Simulation summary

Compound  System  Method  Remark  Result
dissociation of adsorbed CH₂ into adsorbed CH and H on the Hf/N-terminated HfN(100) surface  -  harmonic transition-state theory on r²SCAN+rVV10//rev-vdW-DF2  the same calculation in rev-vdW-DF2 missed its lab check on barriers; the program warned about an electronic state  log10(k1/s⁻¹), forward step, T = 200 °C -5.8; log10(k1/s⁻¹), forward step, T = 300 °C -2.6; log10(k1/s⁻¹), forward step, T = 400 °C -0.3; log10(k_rev/s⁻¹) at 300 °C, per site at unit coverages 2.3
amorphous SiO₂ after drying, with 1.4 free OH/nm² and exposed, strained Si centers  N atom (in C2H6N; bonded to 2 C, and to Si of the surface) of reacted Mo(NMe2)4 (split into C6H18MoN3 (on O) and C2H6N (on Si)), coverage 0.69 per nm²  PBEsol ΔSCF on r²SCAN+rVV10 geometries  its lab check passed, but had no case like this; one small patch, and a learned potential made the glass; the surface is metastable, as it has a lower form; other products may be lower  N 1s XPS binding energy referred to the vacuum level of the surface before adsorption and calibrated to a single measured peak 404.26 eV
NH₂ on the unhydroxylated clean wz-ZnO(10-10) surface  coverage 0.75 per nm², intact  r²SCAN+rVV10  a self-trapped state could be lower; the gap nearly closes, so it's sensitive to the cell and method  adsorbate charge state from Bader charge analysis (net charge, electron gain negative) -0.50 e; adsorption-induced vacuum level shift -0.17 eV; adsorbate spin magnetic moment from Hirshfeld partitioning (absolute value) 0.00 μ_B
amorphous indium gallium zinc oxide with an atomic ratio of In:Ga:Zn = 2:1:2  O atom (neighbours Zn at 1.97 Å (which has 4 O), Zn at 2.04 Å (5 O), In at 2.11 Å (5 O), In at 2.18 Å (6 O)), defect-free, quenched sample 4, 1 eV broadening, energy scale calibrated to ZnO's measured peak  LAK with a full core hole on r²SCAN geometries  such values missed their lab check; a learned potential made the glass  oxygen K-edge photoabsorption onset (defined by σ reaching 0.25 Mb) 532.05 eV; spectral centroid Ec of the oxygen K-edge absorption in the range 528 to 548 eV 538.49 eV; energy position of peak 1 of 3 in the O K-edge X-ray absorption near-edge structure 534.1 eV; O K-edge photoabsorption peak location (no. 2 of 3) 538.4 eV; O K-edge absorption peak energy (3rd of 3 peaks) 541.5 eV
WCl₅* + SiH₃* → WCl₄* + SiH₃Cl* on W(110)  -  rev-vdW-DF2  this method puts whole depositions too far uphill  ΔE of reaction with adsorbates at infinite separation -0.05 eV
epsilon-HfH₂  r2SCAN structure  r²SCAN with spin–orbit coupling  -  ρ₀λ product along a (constant mean free path approximation) 23.2 ×10⁻¹⁶ Ω m²; c-axis ρ₀λ figure of merit in the constant-mean-free-path approximation 21.4 ×10⁻¹⁶ Ω m²; ρλ (constant λ, from direction-averaged σ) 22.6 ×10⁻¹⁶ Ω m²
amorphous Ga₂O₃ (a-Ga₂O₃)  O atom (bonded to 3 Ga; 2.74 Å from the defect) at an O vacancy holding one H (charge -1; as H on metal; the missing O was bonded to 3 Ga; nearest metals Ga at 1.3 Å, Ga at 1.6 Å, Ga at 2.6 Å, Ga at 3.5 Å and Ga at 3.5 Å)  DFT-r2SCAN  not checked against measurements; a learned potential made the glass; metals trap two of the electrons, and in HSE06 such forms are almost never as stable as charge +1; without the cell's charged background, about 0.2 eV higher per unit of positive charge; with the core hole its sign may differ  initial-state contribution to the O 1s binding energy shift from the average over O atoms in the defect-free film 0.19 eV; initial-state ΔBE(O 1s) vs. the same atom without the defect 0.48 eV
reaction Si(CH3)3(OC(CF3)(CHC(CF3)(O)))* → hfac* + Si(CH3)3* on Cu(111)  hfac: hexafluoroacetylacetonate  rev-vdW-DF2  this method missed its lab check  activation energy from the adsorbed reactant 1.43 eV; transition-state energy relative to the gas-phase reactant 0.64 eV
the gas-phase reaction SbI3 → SbI2 + I  -  CCSD(T)//PBE0-D3(BJ)  -  bond strength as the dissociation enthalpy at T = 298 K 195.3 kJ mol⁻¹
gaseous GaCl2(NH2)  name: amidodichlorogallium  binary-encounter-Bethe (BEB) theory on Hartree-Fock orbitals with an ωB97M-V threshold  not checked against measurements  total electron-impact ionization cross section at 100 eV 10.8 Å²; total electron-impact ionization cross section at 200 eV 8.70 Å²; total electron-impact ionization cross section at 500 eV 5.28 Å²; total electron-impact ionization cross section at 1000 eV 3.28 Å²
O vacancy occupied by two H in amorphous In-Ga-Zn oxide with In:Ga:Zn = 4:2:3  -  DFT-HSE06  a learned potential made the glass; not checked against measurements; in r2SCAN it would probably ionise first at some sites; a larger cell would probably lower r2SCAN's barrier at some sites  site-to-site spread (one standard deviation) of the lowest elementary-hop barrier from two metal-coordinated H to one metal-coordinated H plus a hydroxyl in the 0 charge state 0.45 eV
rs-AlN with 8.33 cation% Mg and 8.33 cation% Hf  stress-free, one quasi-random Al40Mg4Hf4N48 cell  DFT-PBEsol  not checked against measurements  a 4.126 Å